At the r2SCAN level, Ag2TeO3 in P21/c shows a strongest infrared line of 600 cm-1, a strongest infrared line's intensity of 898 km/mol, a total infrared intensity of 2914 km/mol and a highest polar longitudinal frequency of 699 cm-1.